We ran GFN1-xTB (tight binding) on NaAg4Cl5 [I4/mmm, no. 139] (+0.75% strain applied along the [001] axis) and found that its strain energy is 0.270 meV atom⁻¹ and its uniaxial stress (tension positive) is 0.542 GPa.

When ScAl2N3 [P-6m2] (+0.75% uniaxial strain along [1-100]) is calculated with MACE-MPA-0 (machine-learned potential), the strain energy is 0.329 meV atom⁻¹ and the uniaxial stress (tension positive) is 1.274 GPa.